First-principles data

compound & system & theory & remark & ΔEB(Ga 1s, initial state) with respect to the pristine-film Ga average [eV] & initial-state Ga 1s core-level binding energy shift relative to the same atom in the defect-free structure [eV] \\
\hline
Ga2O3 in the amorphous state & Ga atom (bonded to 4 O; 2.44 Å from the defect) at interstitial H (charge -1; as a hydroxyl; nearest metals Ga at 2.4 Å, Ga at 2.5 Å, Ga at 2.6 Å, Ga at 2.6 Å and Ga at 2.9 Å) & r2SCAN meta-GGA & not checked against measurements; a learned potential made the glass; metals trap two of the electrons; includes a lasting rearrangement of the glass; without the cell's charged background, about 0.2 eV higher per unit of positive charge; with the core hole its sign may differ & 0.02 & 0.07 \\
amorphous indium-gallium oxide (3:1 In:Ga) & Ga atom (neighbours O at 1.89, 1.90, 1.92, 2.10 and 2.19 Å; H at 1.88 Å; nearest metal Ga at 3.03 Å; 1.88 Å from the defect) at an O vacancy holding one H (charge -1; as H on metal; the missing O was bonded to 3 In and 1 Ga; nearest metals In at 1.9 Å, In at 2.0 Å, Ga at 2.1 Å, In at 2.7 Å and Ga at 3.7 Å) & r2SCAN meta-GGA & not checked against measurements; a learned potential made the glass; it may ionize in a larger cell; metals trap two of the electrons, and in HSE06 such forms are almost never as stable as charge +1; without the cell's charged background, about 0.2 eV higher per unit of positive charge; with the core hole its sign may differ & 0.14 & 0.22 \\
amorphous indium-gallium oxide (1:5 In:Ga) & Ga atom (bonded to 4 O; 2.77 Å from the defect) at interstitial H (charge +1; as a hydroxyl; nearest metals Ga at 2.3 Å, In at 2.4 Å, Ga at 2.5 Å, In at 2.7 Å and Ga at 2.8 Å) & r2SCAN meta-GGA & not checked against measurements; a learned potential made the glass; without the cell's charged background, about 0.2 eV higher per unit of positive charge; with the core hole its sign may differ & 0.92 & 0.06 \\
amorphous Ga-Zn oxide (Ga:Zn = 5:1) & Ga atom (neighbours O at 1.90, 1.92, 1.94 and 2.05 Å; H at 1.60 Å; nearest metal Ga at 2.80 Å; 1.6 Å from the defect) at two interstitial H from a split H2 (charge 0; as one H on metal and a hydroxyl; the metals nearest to either H are Ga at 1.6 Å, Ga at 2.4 Å, Ga at 2.5 Å, Zn at 2.8 Å and Ga at 3.0 Å) & r2SCAN meta-GGA & not checked against measurements; a learned potential made the glass; with the core hole its sign may differ & -0.39 & -0.66 \\